First-principles data

* Mg4Nb2O9 [P-3c1]: r2SCAN mean linear thermal expansion coefficient at room temperature within the full quasi-harmonic approximation (r2SCAN) 8.8 ×10⁻⁶ K⁻¹, fraction of the positive contribution to thermal expansion canceled by modes with negative Grüneisen parameters at room temperature (r2SCAN) 0.00 %
* ReNb2Ta3 [No. 65]: r2SCAN+rVV10 (remark: 65% if the elements aren't told apart) percentage of total facet area from the dominant form in the equilibrium morphology 40 %
* CdBa2As2 [No. 36]: HSE06 theoretical minimum direct band gap 1.07 eV, theoretical energy gap including spin-orbit interaction 1.02 eV
* ordered Mg0.8Cd0.2Se [No. 156], Li substitutional on Mg (Li(Mg)): r2SCAN+rVV10, against HSE06's band edges deepest defect transition level, from the nearer of the VBM and CBM 0.52 eV, acceptor energy level E_A measured from the top of the valence band 0.52 eV, classical capture barrier height in the configuration coordinate diagram 0.37 eV, photon energy at the acceptor emission maximum 1.17 eV
* Zn4Pt4La3 [No. 71]: r2SCAN E_f -1.0 eV/atom
* V8ScY7O32 [No. 82]: r2SCANh magnetic moment per atom 0.0 μB/atom
* VNbC [No. 156]: r2SCAN density ρ 6.90 g/cc, energy relative to competing phases 74 meV atom⁻¹, cohesive energy 6.75 eV/atom, total density of states (TDOS) at E_F 0.32 per eV per atom
* Al3ZnCu6 [No. 11]: r2SCAN shear modulus of elasticity 60 GPa, modulus of elasticity in tension 157 GPa
* Zn2Zr3O8 [P63mc], (0001) surface: r2SCAN (remark: may be polar) γ_surf 0.6 J/m2
* Mn6Sr7O19 [No. 12]: r2SCAN density ρ 5.31 g/cc, energy relative to competing phases 5 meV atom⁻¹, cohesive energy 5.34 eV/atom
* GaTi3O [No. 221]: r2SCAN shear modulus of elasticity 68 GPa, modulus of elasticity in tension 177 GPa
* InTi5N4 [P63/mmc]: r2SCAN bulk modulus 213 GPa
* La4SbTe7 (1 1 2) [No. 115]: r2SCAN γ_surf 0.4 J/m2
* GaHo2Te [No. 63], neutral vacancy on the Ga sublattice (V(Ga)): r2SCAN+rVV10 (remark: 4f moments left out) net magnetic moment of the vacancy supercell relative to the pristine supercell 0.00 μ_B
* Mn3Ge5Br16 (0 1 0) [No. 8]: r2SCAN γ_surf 0.1 J/m2
* Au3Zr2 [No. 129]: PBEsol shear modulus of elasticity 58 GPa, modulus of elasticity in tension 156 GPa